DFT results

We ran rev-vdW-DF2//r2SCAN+rVV10 on Mo(CO)6 adsorbed on a full inhibitor layer of benzaldehyde (bound by benzaldehyde → benzaldehyde*; 2.2 per nm²) on bare TiN(100) slab (1.78 nm² cell) (remark: not checked against measurements; its electronic state is in doubt) and found that its adsorption energy for molecular (undissociated) adsorption, negative if favorable is -0.59 eV.
We ran transition-state theory on ωB97M-V//r2SCAN+rVV10 on the reaction O-[C4H12NSi]* + MoO2(acac)2 → O-MoO(acac)2(O[C4H12NSi])* (MoO2(acac)2 = bis(acetylacetonato)dioxomolybdenum) at a full inhibitor layer of bis(dimethylamino)dimethylsilane (bound by SiMe2(NMe2)2 + H* → SiC4H12N* + C2H7N; 1.8 per nm²) on amorphous Al₂O₃ surface with an OH density of 7.2 nm⁻² (1.11 nm² cell, gas at 10 Pa) (remark: not checked against measurements; crowded by its periodic images; one patch of a glass that a learned potential made; the slab has a lower form; with estimated vibrations) and found that its log10(k/s⁻¹) from the adsorbed state at 250 °C is -17.1.